DFT results

Compound	System	Functional	Remark	Result
amine-functionalized monoclinic HfO₂(001) bearing 3.8 bridging NH₂ and 3.8 bridging OH groups per square nanometer	F atom (bonded to Si, and to Hf of the surface) of intact adsorbed SiF4, adsorbate coverage of 0.95 per nm²	r2SCAN ΔSCF on r2SCAN+rVV10 geometries	not checked against measurements; the surface is metastable, as it has a lower form	chemical shift ΔEb of the fluorine 1s binding energy relative to fluorine bonded to silicon in SiF₄ vapour -4.59 eV; initial-state component of the F 1s binding energy shift with respect to F bound to Si in gaseous SiF₄ -2.20 eV; final-state contribution to the F 1s core-level shift relative to F bonded to Si in gas-phase SiF₄ -2.39 eV
pristine (0001) facet of β-phase Si₃N₄	F atom (in F3Si; bonded to Si, and to Si of the surface) of reacted SiF4 (split into F3Si (on N and Si) and F (on Si)), adsorbate coverage of 0.67 per nm²	HSE06 ΔSCF on r2SCAN+rVV10 geometries	not checked against measurements; the surface is metastable, as it has a lower form; other products may be lower	chemical shift ΔEb of the fluorine 1s binding energy relative to fluorine bonded to silicon in SiF₄ vapour 0.14 eV